{"formula": "RuRhInSb4", "sg": "Pc", "xc": "r2SCAN+rVV10", "mean atomic volume [A^3/atom]": 22.5}
{"formula": "magnesium beryllium sulfide (MgBeS₂)", "sg": "Pmn2₁", "xc": "r2SCAN+rVV10", "mean atomic volume [A^3/atom]": 16.2}